Within transition-state theory on ωB97M-V//r2SCAN+rVV10, the reaction O-SiMe2(NMe2)* + H → O-SiMe(NMe2)* + CH4 (ligand's removal by a hydrogen atom; following O-H* + SiMe2(NMe2)2 → O-SiMe2(NMe2)* + HNMe2; the grafted Si is bonded to one O of the surface) on α-cristobalite SiO2(101) with 4.9 single Si-OH groups per nm² (A = 1.63 nm² per surface cell) (remark: not checked against measurements) is found to have a log10 of the rate of crossing the barrier in s⁻¹ (from the gas at 1 Torr, per free site, 100 °C) of -14.4, a log10 of the rate of crossing the barrier in s⁻¹ (from the gas at 1 Torr, per free site, 200 °C) of -10.2, a log10 of the rate of crossing the barrier in s⁻¹ (from the gas at 1 Torr, per free site, 300 °C) of -7.5 and a log10 of the rate of crossing the barrier in s⁻¹ (from the gas at 1 Torr, per free site, 400 °C) of -5.6.
Within transition-state theory on rev-vdW-DF2//r2SCAN+rVV10, the etch step (*Ge)(*Si)(*SiH)SiH + HCl(g) → (*Si)(*SiH)SiHCl + *GeH (HCl breaking the Si-Ge back bond; Ge in place of one of the site's Si neighbours) on Si(100)-(2×1) passivated with one H per dimer atom (two per dimer) (surface area of 1.18 nm² per cell) (remark: r2SCAN+rVV10 missed its lab check on barriers; a lower path may exist) is found to have a log10 of the rate of crossing the barrier in s⁻¹ (from the gas at 1 Torr, per free site, 25 °C) of -14.9, a log10 of the rate of crossing the barrier in s⁻¹ (from the gas at 1 Torr, per free site, 250 °C) of -7.2, a log10 of the rate of crossing the barrier in s⁻¹ (from the gas at 1 Torr, per free site, 600 °C) of -2.9, a log10 of the rate constant of crossing the barrier in s⁻¹ (from the adsorbed state, 25 °C) of -8.3 and a log10 of the rate constant of crossing the barrier in s⁻¹ (from the adsorbed state, 250 °C) of 0.4.